optB88-vdW gives a Nb₂Mo₃Si₁₀(001) slab (Fmmm) (11.4 Å film) a N(E) within ~0.2 eV of E_F of 0.398 states/eV per atom.